Calculated properties

formula & space group & system & theory & remark & ionization potential [eV] \\
\hline
AsP5 & #8 & sheet, 1L nanosheet & r2SCAN+D3(BJ) & doubtful & 5.22 \\
SiSn & P4322 & (001) surface, 5.9 Å film, hydrogen-capped & vdW-DF-cx & - & 5.21 \\